At the PBE0-D3(BJ) on r2SCAN+rVV10 geometries level, the reaction P-O + HCl → P-Cl + H-O of one molecule with one P-O bond in phosphosilicate glass with one P to eight Si (modelled as Si32P4O74) (at one 1.6 Å bond picked for a low transition state, with the attacked P bonded to 4 O, and the leaving O to 2 P at an angle of 133° to the bond) (remark: barely checked against measurements; the glass is a bond-switching model; other bonds change too; probably about 0.2 eV too low, to judge by coupled cluster on molecules; the highest of 2 saddles; a higher saddle may lie on the way) shows a transition-state energy (relative to the free gas and the empty glass) of 1.30 eV and an activation barrier (from the molecule's lowest state beside the bond) of 1.55 eV. At the HSE06 on r2SCAN+rVV10 geometries level, anatase TiO2 with 1 Ge for Ti in 8 formula units (stress-free, space group P-42m) (remark: not checked against measurements) shows a calculated band gap of 3.62 eV.